Simulation summary

| Crystal | Space group | Case | Method | Remark | Result |
|---|---|---|---|---|---|
| TaV2Ni6Zn3 | Cmmm | - | r2SCAN meta-GGA | - | density of states within about 0.4 eV of the Fermi level 0.620 states/eV per atom; shear modulus (Hill average) 86.83 GPa; Young's modulus (Hill average) 226.6 GPa; Poisson's ratio (Hill average) 0.305; longitudinal speed of sound in a polycrystal 5.677 km/s; transverse speed of sound in a polycrystal 3.009 km/s |
| Ti4CoNi3 | Cm | Cm order with 25% unlike pairs | HSE06 hybrid DFT | - | density of states within about 0.4 eV of the Fermi level 0.471 states/eV per atom |
| Ni6In2Sn4BiSb | P1 | - | HSE06 hybrid DFT | - | density of states within about 0.4 eV of the Fermi level 0.338 states/eV per atom |
| HfTi2Zn2Al2 | C2/m | +0.75% biaxial strain in the (001) plane | rMS-RPBEl | doubtful: the average over energy may be far from the value at the Fermi level itself, and can even change the other way | density of states within about 0.4 eV of the Fermi level 0.722 states/eV per atom |